DFT results

Task: estimate the r²SCAN result for the (010) surface of HfTa5Mn6 in Cmmm (19.4 Å film).
Answer: density of states within about 0.2 eV of the Fermi level 0.448 states/eV per atom, spin polarisation near the Fermi level -35.79 % and largest spin moment on one atom 2.769 μB

Q: What does r²SCAN give for the neutral Li interstitial in RbIrPoO6 in P312 (27-atom cell, from the pure elements)?
A: The formation energy is -2.04 eV.

Task: estimate the r²SCAN result for a neutral Zn interstitial in Ba2Pt3Zn6 intermetallic in P31m (33-atom cell).
Answer: largest shift of a host atom 2.196 Å

Task: estimate the GGA-PBEsol result for In substituting for Si in Be2SnSiP4 in I-4 (1 in 5).
Answer: substitution energy 1.17 eV

Q: What does LDA give for a (0001) film of Al (about 14 Å thick, with In for the outermost Al)?
A: The work function is 4.03 eV.

Task: estimate the SevenNet-l3i5 (machine-learned potential) result for ZrNbMn2 intermetallic in Fm-3m (remark: without LO-TO splitting).
Answer: highest zone-center phonon 191 cm⁻¹

Q: What does HSE give for a Pt atom occupying an Ir lattice site (site 1 of 3) in MgSc6Ir5 intermetallic in C2/m (1 in 10)?
A: The substitution energy is -0.36 eV.

Q: What does GGA-PBEsol give for the (100) facet of LiCaBi intermetallic in Pnma (11.5 Å film)?
A: The surface energy is 0.90 J/m².

Task: estimate the GGA-PBEsol result for Sc4CNO2 in I4/mmm.
Answer: elastic constant C33 434.8 GPa, elastic constant C44 144.9 GPa, Poisson's ratio (Hill average) 0.193, longitudinal speed of sound in a polycrystal 9.490 km/s, transverse speed of sound in a polycrystal 5.852 km/s and elastic Debye temperature 858.8 K

Task: estimate the r²SCAN result for the (100) facet of Hf2Co2In intermetallic in P4/mbm (3.5 Å film).
Answer: mean distance to the nearest neighbour 2.452 Å, distance between the film's outermost nuclei 2.362 Å and shortest distance between two atoms 2.424 Å

Task: estimate the r²SCAN result for the (110) facet of Y8Al intermetallic in I4/mmm (22.1 Å film).
Answer: surface energy 1.05 J/m²

Q: What does PET-OMat-S (machine-learned potential) give for Sc2Ti2Cu8InGa3 in I4/mmm?
A: The transverse speed of sound in a polycrystal is 1.718 km/s and the elastic Debye temperature is 233.0 K.

Q: What does r²SCAN give for a Ni atom occupying an Al lattice site in TaIr3Al2 intermetallic in P4/mmm (1 in 8)?
A: The substitution energy is 2.46 eV.

Task: estimate the HSE result for CsClF6 in R-3m.
Answer: theoretical widest gap near the Fermi level 4.312 eV and theoretical gap between filled and empty levels 4.312 eV

Task: estimate the r²SCAN result for a Sb atom occupying an As lattice site in In3AsSSe2 in Pmn21 (1 in 4).
Answer: theoretical widest gap near the Fermi level 0.558 eV and theoretical gap between filled and empty levels 0.558 eV

Q: What does optB88-vdW give for the lanthanum yttrium arsenide LaY5As6 in C2/m?
A: The theoretical band gap is 0.00 eV.